First-principles data

Compound, Symmetry, System, Method, Remark, Energy relative to the R3m structure [meV/atom]
monoclinic indium(II) selenide, -, -, optB86b-vdW, -, 1.66
orthorhombic potassium metaniobate, -, Amm2 starting geometry, PBEsol, -, 0.32
boron nitride, P6₃/mmc, -, LDA, doubtful: it includes the strain energy of another functional's geometry, 2.08
SiSn, P63mc, started as P63mc (form 1), LDA, doubtful: it includes the strain energy of another functional's geometry, 2.13